Simulation summary

Task: estimate the r2SCAN result for Ta$_{18}$PtGe$_{11}$ (space group C2).
Answer: E$_{form}$ -0.36 eV atom⁻¹

Q: What does r²SCAN+rVV10 give for CsHgScTe$_3$ (space group Cmcm)?
A: The mean atomic volume is 34.9 A^3/atom.